Calculated properties

Calculations on a neutral Cs vacancy in CsNiC2N2Cl (I4/mmm) (28-atom cell) with HSE06 (remark: doubtful: the run may have ended in a false, metastable or unconverged electronic or spin state) yield a theoretical largest gap near EF of 2.230 eV.

With PBEsol, we obtain for a Ga_Zn center (site 1 of 3) in Mg2Zn5O7 (C2/m) (substituted fraction x = 1/15) a theoretical largest gap near EF of 1.419 eV and a theoretical energy gap between occupied and unoccupied states of 0.000 eV.

Calculations on CaV2O6 (C2/m) with HSE06 yield a theoretical largest gap near EF of 4.589 eV and a theoretical energy gap between occupied and unoccupied states of 4.589 eV.

With evGW0@r²SCAN, we obtain for a neutral As_i center in Cs2Sr2AsBi (P4mm) (supercell of 24 atoms) a theoretical largest gap near EF of 0.963 eV and a theoretical energy gap between occupied and unoccupied states of 0.963 eV.

With HSE12, we obtain for an As_Bi center in Bi2Se3O10 (C2/c) (substituted fraction x = 1/4) a theoretical largest gap near EF of 5.633 eV and a theoretical energy gap between occupied and unoccupied states of 5.633 eV.

With rVV10, we obtain for a neutral Cu_i center in Ge8SSe7 (Cm) (supercell of 32 atoms) a theoretical largest gap near EF of 0.659 eV and a theoretical energy gap between occupied and unoccupied states of 0.000 eV.

Calculations on a neutral Hg vacancy in CuHgF5 (P-1) (28-atom cell) with HSE06 yield a theoretical largest gap near EF of 0.386 eV, a theoretical energy gap between occupied and unoccupied states of 0.000 eV, a net magnetic moment of the simulation cell (spin only) of 2 Bohr magnetons and a largest atomic spin magnetic moment of 1.138 Bohr magnetons.

Calculations on a neutral S vacancy (next to 1 Ti and 2 Zr) in a sheet of Zr2TiS6 (27-atom cell) with HSE06 yield a theoretical largest gap near EF of 1.220 eV, a net magnetic moment of the simulation cell (spin only) of 2 Bohr magnetons and a largest atomic spin magnetic moment of 0.424 Bohr magnetons.

Calculations on Be substituting for Sn in Cd2SnO4 (Pbam) (1 in 4) with r²SCAN0 (remark: doubtful) yield a theoretical largest gap near EF of 2.205 eV.

Calculations on Mg3BN3 (P63/mmc) with HSE06 yield a theoretical largest gap near EF of 2.594 eV and a theoretical energy gap between occupied and unoccupied states of 2.594 eV.

With DD-r²SCANH, we obtain for a Cu_Ge center (site 2 of 3) in calcium metagermanate wollastonite (substituted fraction x = 1/6) (remark: doubtful) a theoretical largest gap near EF of 4.065 eV.

Calculations on a vanadium-on-Cd substitution (site 3 of 3) in MgCd7Te8 (I-42m) (substituted fraction x = 1/14) with HISS yield a theoretical largest gap near EF of 1.811 eV, a theoretical energy gap between occupied and unoccupied states of 1.811 eV, a net magnetic moment of the simulation cell (spin only) of 3 Bohr magnetons and a largest atomic spin magnetic moment of 2.735 Bohr magnetons.

Calculations on an Ir_Mg center in double perovskite MgLa2GeO6 (substituted fraction x = 1/4) with HSE06 yield a theoretical largest gap near EF of 1.961 eV, a theoretical energy gap between occupied and unoccupied states of 1.587 eV, a net magnetic moment of the simulation cell (spin only) of 1 Bohr magnetons and a largest atomic spin magnetic moment of 0.732 Bohr magnetons.

Calculations on Ga substituting for Cu in Cu2ZnSiS4 (Pmn21) (25% Ga) with r2SCAN yield a theoretical largest gap near EF of 1.498 eV and a theoretical energy gap between occupied and unoccupied states of 1.498 eV. In the lab, undoped Cu2ZnSiS4 (orthorhombic, wurtzite-derived, Pmn21) shows a band gap of 2.94 eV.

With HSE06, we obtain for In3GaPAs3 (P1) a theoretical largest gap near EF of 0.661 eV and a theoretical energy gap between occupied and unoccupied states of 0.661 eV.

Calculations on a Nb_Ge center in Fr2GeP2 (Ibam) (with 25% niobium) with HSEsol yield a theoretical largest gap near EF of 0.857 eV, a theoretical energy gap between occupied and unoccupied states of 0.857 eV, a net magnetic moment of the simulation cell (spin only) of 1 Bohr magnetons and a largest atomic spin magnetic moment of 0.563 Bohr magnetons.